Simulation summary

Within HSE06, monoclinic Gd7BiNi8O16 in #12 is found to have an atomic volume of 16 Å³ per atom.

Within PBEsol, hexagonal Hf2CAs in #194 is found to have an atomic volume of 15 Å³ per atom.

Within r²SCAN, orthorhombic MgSe2O5 in #60 is found to have an atomic volume of 13 Å³ per atom.

Within r²SCAN, YZr4N in C2/c is found to have an atomic volume of 21 Å³ per atom.

monoclinic MgGa2SnN4 in #7 was studied in r²SCAN, where its atomic volume equals 13 Å³ per atom.

Within r²SCAN, tetragonal Nb54O in #123 (no spin) is found to have an atomic volume of 18 Å³ per atom.

Within r²SCAN, orthorhombic Mg2CdZn2Se5 in #44 is found to have an atomic volume of 25 Å³ per atom.

Within r²SCAN, tetragonal Cu3ZnMn2Ge2Se8 in #81 is found to have an atomic volume of 23 Å³ per atom.